DFT results

We ran LDA on the (100) surface of CaNiCN (space group P4/nmm) (10.3 Å film) (remark: doubtful: it includes the strain energy of another functional's geometry) and found that its γ_surf is 1.72 J/m^2. We ran GGA-PBEsol on the hexagonal hafnium diboride (10-11) surface (t_film = 10.6 Å) and found that its γ_surf is 3.30 J/m^2. We ran HSE on the (101) surface of Nb2VSi2 (space group P4/mbm) (12.4 Å film) (remark: doubtful: it includes the strain energy of another functional's geometry) and found that its γ_surf is 2.71 J/m^2. We ran HSE on the orthorhombic Sc3InN4 (0 0 1) surface (space group Pmmn) (t_film = 12.7 Å) (remark: doubtful: it includes the strain energy of another functional's geometry) and found that its γ_surf is 1.96 J/m^2. We ran HSE on the cubic Cs2TaBr6 (1 1 0) surface (space group Fm-3m) (t_film = 11.3 Å) (remark: doubtful: it includes the strain energy of another functional's geometry) and found that its γ_surf is 0.05 J/m^2. We ran HSE on the barite-type TlO4Cl (0 1 0) surface (t_film = 8.6 Å) and found that its γ_surf is 0.11 J/m^2. We ran MACE-MPA-0 (machine-learned potential) on the monoclinic PdAu2Sn4 (0 1 0) surface (space group C2/m) (t_film = 10.4 Å) and found that its γ_surf is 0.61 J/m^2. We ran HSE on the monoclinic ScNb2O6 (0 0 1) surface (space group P21/c) (t_film = 5.7 Å) (remark: doubtful: it includes the strain energy of another functional's geometry) and found that its γ_surf is 0.98 J/m^2. When the orthorhombic PtAl3 (0 1 0) surface (space group Pnma) (t_film = 11.5 Å) is calculated with MACE-MPA-0 (machine-learned potential), the γ_surf is 1.33 J/m^2. When the tetragonal MnAgZn (1 1 0) surface (space group P4/nmm) (t_film = 3.9 Å) is calculated with optPBE-vdW (remark: doubtful: it includes the strain energy of another functional's geometry), the γ_surf is 1.43 J/m^2. We ran r2SCAN+rVV10 on the monoclinic TlNi3O6 (0 1 0) surface (space group C2/m) (t_film = 4.2 Å) (remark: doubtful: it includes the strain energy of another functional's geometry) and found that its γ_surf is 1.40 J/m^2. When the tetragonal LaPdAuGe2 (1 0 0) surface (space group P4/nmm) (t_film = 8.8 Å) is calculated with r²SCAN, the γ_surf is 1.12 J/m^2.